Calculated properties

r2SCAN+rVV10 run on Li and V co-doped wurtzite AlN (4.17% and 4.17% of cation sites, respectively), 0 GPa, Al44Li2V2N48 quasirandom supercell, single configuration (remark: not checked against measurements) finished: lattice constant a = 3.115 angstrom, c-axis length = 4.969 angstrom
r2SCAN meta-GGA run on C [Fd-3m, No. 227], uniaxial tension along [111] superimposed on a constant hydrostatic tensile stress of 2 GPa, other stress components relaxed, stress and strain relative to the hydrostatic state finished: minimum C–C distance at maximum stress among atoms that are neighbors in the unstrained crystal = 1.54 angstrom, longest C–C bond length at peak stress (bonds as defined in the unstrained crystal) = 1.79 angstrom
DFT (PBEsol) run on hydroxylated (0001) surface of α-Al2O3 at a bridging OH coverage of 15.3 nm⁻², band of the Mo-F stretch of F bonded to Mo (mixed with the bend of OH bonded to two Al; the lower in wavenumber of 2 such; one mode per cell) at the reacting site after the step O-H* + MoF6 → O-MoF5* + HF, cell covering 1.4 square nanometres (remark: such values missed their lab check in r2SCAN+rVV10; the product may have lower forms; less sure, as it couples to atoms that were held) finished: ω_harm = 560 cm-1
B3LYP-D4/C-PCM with no outer waters run on aqueous [Ce(H2PO4)(H2O)7]²⁺, square antiprismatic, doublet, ligand bound by 1 phosphoryl O, protonated at phosphoryl O ×2; ligand, in any protonation state: phosphate finished: O-H bond distance (most positive H) = 0.972 angstrom, ZPE = 539.9 kJ mol⁻¹, ligancy of Ce = 8
r2SCAN meta-GGA run on Pt [Fm-3m], Au on Pt's site at the top of the slip by 1/6[11-2] on (111) finished: net atomic charge of Au from Bader analysis, site nearest the fault plane = 0.03 e, nearest-neighbor distance of Au on the site nearest the fault plane = 2.806 angstrom, gold Bader net charge away from the fault (bulk-like site) = 0.04 e, shortest bond length of Au in the bulk-like region away from the fault = 2.803 angstrom, defect relaxation volume away from the fault, in the bulk-like region = 2.0 Å³
LAK on r2SCAN geometries run on amorphous InGaZnO4, O atom (bonded to 3 In and 1 Zn; 3.48 Å from the defect) at an O vacancy holding one H (charge -1; as H on metal; the missing O was bonded to 2 In and 1 Zn; nearest metals In at 1.9 Å, Zn at 2.2 Å, In at 2.2 Å, Ga at 3.3 Å and Ga at 3.6 Å) (remark: such values missed their lab check; a learned potential made the glass; it may ionize in a larger cell; metals trap two of the electrons, and in HSE06 such forms are almost never as stable as charge +1; includes a lasting rearrangement of the glass) finished: ¹⁷O quadrupole coupling constant (C_Q) = -2.39 MHz
HSE06 hybrid DFT run on N vacancy near the interface of Si3N4 on the polar faces of GaN, 3.7 Å into amorphous Si3N4 from interface 1 (Ga face, (0001), of GaN), site bonded to 3 Si (remark: one site in one model; the defect moves or rebonds away from this site) finished: total spin magnetic moment (q = 0) = 1 μ_B, d_min(Si–Si) across the vacancy, q = 0 = 2.35 angstrom, maximum Hirshfeld spin moment on a single atom (Si), charge state 0 = 0.39 μ_B
DFT (PBEsol) run on wurtzite Ga0.75Sc0.25N with La on 2.08% of the cation sites, stress-free, one quasi-random Ga35Sc12LaN48 cell, single domain (remark: not checked against measurements) finished: e33 = 1.56 C/m², e31 = -0.51 C/m², e15 = -0.31 C/m², effective thin-film piezoelectric coefficient e31,f = -1.23 C/m²
PBE0-D3(BJ) on r2SCAN+rVV10 geometries run on Si28B24N54C8H10 model of amorphous SiBCN with 8 at.% hydrogen, reaction B-C + HF → B-F + H-C of one molecule with one B-C bond, lowest identified by screening such bonds (remark: the same calculation in r2SCAN+rVV10 missed its lab check on reaction energies; the glass is a bond-switching model; this glass's gap and easiest reactions may be those of defects) finished: energy change on reaction, starting from the free gas and the gas-free glass (negative when favoured) = -2.26 eV
transition-state theory on optB88-vdW//r2SCAN+rVV10 run on Ru(0001) (clean surface), reaction Hf(NMe2)4 → C8H23HfN4* + H* (by C-H scission; Hf(NMe2)4 = tetrakis(dimethylamido)hafnium) at a full inhibitor layer of ethanol (bound by EtOH → C2H5O* + ½ H2; 5.7 per nm²), less one molecule per cell,, 10 Pa gas pressure, 1.57 nm² cell (remark: not checked against measurements; an unconfirmed saddle; assumes that the H is carried off; the inhibitors move aside, over an unknown barrier; with estimated vibrations) finished: log10(r_net / s⁻¹) per site at 150 °C, competing reactions neglected = -5.7, log10(r_net / s⁻¹) per site at 250 °C, competing reactions neglected = -5.9, log10(r_net / s⁻¹) per site at 350 °C, competing reactions neglected = -6.0
a collision-limit estimate on ωB97M(2)//PBE0-D3(BJ) with Lindemann falloff run on the gas-phase reaction Al(N(CH3)2)(CH3)2 → Al(CH3)2 + N(CH3)2 (remark: not checked against measurements) finished: decadic logarithm of the maximum rate coefficient in s⁻¹ at 300 °C in 100 Pa of N2 = -17.3
ωB97M-V//ωB97X-D3(BJ) run on gaseous CH3CFCF3 (remark: not checked against measurements) finished: electron affinity (adiabatic) = 1.31 eV
HSE06 on r2SCAN geometries run on amorphous form of Ga2O3, Ga atom (bonded to 4 O at 1.80 to 1.86 Å), pristine structure from quench run 3 (remark: such values missed their lab check; a learned potential made the glass) finished: gallium-71 quadrupolar coupling C_Q = -19.1 MHz
ωB97X-D3(BJ) run on gaseous Sc(NH2)3⁺, doublet, cation of: triamidoscandium finished: q_Hirshfeld(Sc) = 0.99 e, least positive Hirshfeld partial charge on an amido (NH2) ligand = -0.12 e, most positive Hirshfeld fragment charge of an amido ligand = 0.06 e, Sc Hirshfeld spin population = -0.03, minimum Hirshfeld spin population on a single amido ligand = 0.00, highest Hirshfeld spin population of any NH2 group = 0.51
B2GP-PLYP-D3(BJ)//ωB97X-D3(BJ) run on gas-phase dissociative ionization e⁻ + SnMe2(OMe) → SnMe2⁺ + OCH3 + 2 e⁻ (remark: not checked against measurements) finished: thermochemical threshold Eth(0 K) = 9.90 eV
transition-state theory on rev-vdW-DF2//r2SCAN+rVV10 run on Mo(110) (clean surface), reaction MoCp2H2 → C10H11Mo* + H* (by C-H scission; MoCp2H2 = bis(cyclopentadienyl)dihydridomolybdenum) at a full inhibitor layer of aniline (bound by aniline → C6H6N* + ½ H2; 2.6 per nm²), 10 Pa gas pressure, 1.54 nm² cell (remark: not checked against measurements; an upper limit; from a constrained structure, not a true saddle; the true top may be higher; with estimated vibrations) finished: Arrhenius Ea of the reaction from the adsorbed state at 250 °C = 2.06 eV, log10[k(250 °C)/s⁻¹] for the adsorbed precursor state reacting = -7.9, log10 of the reactive sticking coefficient at 250 °C = -19.5
HSE06 on r2SCAN geometries run on indium zinc oxide (amorphous, 1 In per 2 Zn), O atom (bonded to 2 In and 2 Zn; 3.05 Å from the defect) at an O vacancy holding one H (charge +1; as H on metal; the missing O was bonded to 2 In and 2 Zn; nearest metals Zn at 1.9 Å, In at 2.1 Å, In at 2.3 Å, Zn at 2.9 Å and Zn at 3.5 Å) (remark: such values missed their lab check; a learned potential made the glass) finished: ¹⁷O quadrupole coupling constant (C_Q) = 2.07 MHz
r2SCAN meta-GGA run on ferroelectric LiTaO3 [R3c], interstitial Mg (remark: the guest may have taken a host atom's site) finished: shortest Mg–O separation, defect charge +2 = 2.01 angstrom
r2SCAN+rVV10 run on bare W(110), reaction C6H13S* → C6H12 + SH* at a full inhibitor layer of hexanethiol (bound by HexSH → C6H13S* + ½ H2; 6.1 per nm²), 1.48 nm² cell (remark: this method missed its lab check on layers' densities and losses; the product isn't quite the equation's; the reference surface relaxed to a lower form) finished: energy of reaction to the adsorbed products = 1.55 eV
scalar-relativistic PBE0 run on two-atom system of uncharged Rb and In in free space, most stable electronic state found, E = 0 for the dissociated atoms (remark: not checked against measurements) finished: interaction energy at a separation of 0.3 Å = 10736.5 eV, interaction energy at a separation of 0.35 Å = 7327.9 eV, interaction energy at a separation of 0.4 Å = 5156.1 eV, interaction energy at a separation of 0.45 Å = 3635.1 eV, interaction energy at a separation of 0.5 Å = 2644.0 eV, interaction energy at a separation of 0.6 Å = 1513.6 eV
r2SCAN meta-GGA run on PtSn4 [Ccce, No. 68], r²SCAN meta-GGA geometry, axes labelled b, a, c from longest to shortest finished: ρ₀λ product along a (constant mean free path approximation) = 27.1 ×10⁻¹⁶ Ω m², resistivity–mean free path product for transport along b, constant-λ approximation = 25.2 ×10⁻¹⁶ Ω m², ρλ along the c axis at constant λ = 23.3 ×10⁻¹⁶ Ω m², ρ×λ figure of merit (constant mean free path, from the isotropic average of the conductivity tensor) = 25.1 ×10⁻¹⁶ Ω m²
r2SCAN meta-GGA run on gallium zinc oxide (amorphous, 1 Ga per 2 Zn), O atom (bonded to 4 Zn; 3.80 Å from the defect) at interstitial H (charge -1; as a hydroxyl; nearest metals Zn at 2.4 Å, Ga at 2.5 Å, Zn at 2.5 Å, Zn at 2.5 Å and Ga at 3.0 Å) (remark: not checked against measurements; a learned potential made the glass; metals trap two of the electrons, and in HSE06 such forms are almost never as stable as charge +1; without the cell's charged background, about 0.2 eV higher per unit of positive charge; with the core hole its sign may differ) finished: initial-state O 1s core-level binding energy shift relative to the O average in the defect-free film = -0.43 eV, O 1s binding energy shift in the initial-state approximation, relative to the same atom without the defect = 0.01 eV
a collision-limit estimate on PBE0-D3(BJ) with Lindemann falloff run on the gas-phase reaction Si(CH3)3(N(C(CH3)(NCH3))(CH3)) → Si(CH3)3(NC(CH3)(NCH3)) + CH3 (remark: not checked against measurements; a species has a lower, rearranged form) finished: decadic logarithm of the maximum rate coefficient in s⁻¹ at 300 °C in 100 Pa of N2 = -10.0
HSE06 hybrid DFT run on beta-Si3N4 [P63/m, No. 176], N monovacancy (V_N), lowest-energy structure taken separately for each charge (remark: the supercell may bias an open shell's anisotropy; not checked against measurements) finished: change in defect formation energy at -1.5% volumetric strain under hydrostatic deformation, charge state 0 = -66 meV, change in defect formation energy at +1.5% volumetric strain under hydrostatic deformation, charge state 0 = 41 meV, E_form(ε_biax = +2%) − E_form(ε_biax = 0), (001) plane, q = 0 = 10 meV, E_form(ε = -1%) − E_form(ε = 0), uniaxial σ ∥ [100], q = 0, lowest-energy orientation = -128 meV
DD-r2SCAN run on alpha-quartz SiO2, defect pair of a Mg-for-Si substitution and an interstitial H atom (Mg_Si–H_i), total magnetic moment 1 μB for q = +2 and 0 μB for q = +1 (remark: it has rearranged away from the named sites; the same atoms are lower as another defect) finished: configuration-coordinate difference ΔQ between the q = +2 and q = +1 equilibrium geometries = 2.76 amu^½ Å, largest shift in atomic position between the relaxed +2 and +1 charge states = 0.30 angstrom
transition-state theory on optB88-vdW//r2SCAN+rVV10 run on bare TiN(100) surface, (2,4-dimethylpentadienyl)(ethylcyclopentadienyl)ruthenium adsorbed on a full inhibitor layer of 3-hexyne (bound by hexyne → C6H9* + ½ H2; 2.8 per nm²), cell footprint 1.78 nm² (remark: not checked against measurements; with estimated vibrations) finished: Arrhenius desorption activation energy of the intact molecule at 250 °C = 0.93 eV, base-10 logarithm of the rate constant for desorption of the intact molecule in s⁻¹ at 150 °C = 7.7, base-10 logarithm of the rate constant for desorption of the intact molecule in s⁻¹ at 250 °C = 9.9, base-10 logarithm of the rate constant for desorption of the intact molecule in s⁻¹ at 350 °C = 11.3
HSE06+D3(BJ)//r2SCAN+rVV10 run on Rh_4 cluster on a 1T-SnS2 monolayer, most stable structure located, not reacted with the substrate (remark: the same calculation in r2SCAN+rVV10 missed its lab check; rests on an intact structure that is metastable against reacting with the surface; the flat form isn't level) finished: average adatom–adatom binding energy per atom of the cluster, isolated-adatom reference (positive = attractive) = -0.61 eV, Eb = (E_slab + n E_atom − E_cluster/slab)/n = 3.64 eV, splitting energy into 2-atom + 2-atom adsorbed clusters = -0.07 eV
HSE06 hybrid DFT run on near-interface oxygen vacancy in a-ZrO2/a-SiO2, 3-coordinated site (all Zr) in amorphous ZrO2, 5.6 Å away from interface 1 (remark: one site in one model; a lower structure may be missing; this method missed its lab check) finished: defect level (+2/+1) above EV of a-ZrO2 = 4.03 eV, (+2/+1) charge transition level below the CBM of amorphous ZrO2 = 1.03 eV, defect level (+2/+1) above EV of a-SiO2 = 4.71 eV, (+2/+1) charge transition level below the CBM of amorphous SiO2 = 2.76 eV
LAK on r2SCAN geometries run on 4H-SiC (space group P6₃mc) in which Sb replaces 6.25% of the C atoms (3.0×10²¹ cm⁻³), neutral dopant in a periodic supercell, hexagonal site with 4 Si neighbors, undoped r2SCAN lattice parameters, 3m site symmetry, without SOC (remark: not checked against measurements; another form is close in energy, and other methods may prefer it; the conduction band edge is ill-defined) finished: change in energy on doping of the lowest component of the split majority-spin conduction band edge = -0.433 eV, fraction of the majority-spin conduction-band-edge spectral weight in the lowest of its split levels = 15 %, ΔE on doping (2nd-lowest sublevel of the split CB edge, majority spin) = 0.073 eV, spectral weight of the second-lowest level into which the conduction band edge splits (majority spin) = 35 %, shift on doping of the third-lowest level into which the conduction band edge splits (majority spin) = 0.284 eV, spectral weight of the third-lowest level into which the conduction band edge splits (majority spin) = 27 %
rev-vdW-DF2 run on Zr-site Ti in free-standing 1T-ZrSe2 single layer (remark: a lower bound, as the guest's own compounds aren't counted; not checked against measurements) finished: defect formation energy in the neutral charge state, Zr-rich limit, hcp Ti reference = 0.85 eV, defect formation energy in the neutral charge state, Se-rich limit, hcp Ti reference = -3.05 eV
CCSD(T)//ωB97X-D3(BJ) run on dissociative attachment process e + CaBr2 → Br⁻ + CaBr in the gas phase (remark: not checked against measurements) finished: thermochemical threshold Eth(0 K) = 1.12 eV
PBEsol + defect scattering theory run on Zr4Al3 [P6/mmm, No. 191], interstitial N atom (N_i) (remark: not checked against measurements) finished: direction-averaged residual resistivity per atomic percent in the dilute limit = 29.6 μΩ cm per at.%